Simulation summary

Compound & Symmetry & Case & Functional & Remark & Formation energy [eV] \\
\hline
Ge₆Si & C2/m, #12 & neutral germanium vacancy (site 6 of 6), 56-site supercell, μ_Si at the Si-rich limit & LAK & doubtful: it includes the strain energy of another functional's geometry & 2.9 \\
Ru₃RhAl₄ & Im3̄m, #229 & neutral aluminum vacancy, 32-atom host supercell, chemical potentials taken from the elemental phases & vdW-DF-cx & doubtful: it includes the strain energy of another functional's geometry & 4.5 \\
NaIn₂ & P6/mmm, #191 & neutral boron in an interstitial position, 36-site supercell, μ_Na at the Na-rich limit & r2SCAN & doubtful: it includes the strain energy of another functional's geometry & 2.0 \\
Zr₃O & P6₃22, #182 & neutral oxygen vacancy, 24-site supercell, μ_O at the O-rich limit & LDA & doubtful: it includes the strain energy of another functional's geometry & 6.9 \\
boron subarsenide & R3̄m, #166 & neutral arsenic-on-boron antisite (next to 6 B), 56-site supercell, μ_As at the As-rich limit & revPBE & doubtful: it includes the strain energy of another functional's geometry & 4.8 \\
In4AlAs5 & Cm & neutral As vacancy (site 1 of 5), 30-atom cell, from the pure elements & PBE & - & 3.2 \\
GeSi₂N₄ & Pm, #6 & neutral germanium vacancy (site 1 of 2), 28-atom host supercell, chemical potentials taken from the elemental phases & PBE & doubtful & 9.0 \\
ThRhGa & P31m, #157 & neutral thorium-on-rhodium antisite (next to 6 Ga and 3 Th), 27-atom host supercell, chemical potentials taken from the elemental phases & SevenNet-0 (machine-learned potential) & - & 3.1 \\